Calculations on the reaction Ru(C2H4)* → Ru* + C2H4* on Ru(0001) with rev-vdW-DF2 (remark: this method puts whole depositions too far uphill) yield a ΔE_rxn (species adsorbed separately) of -0.03 eV.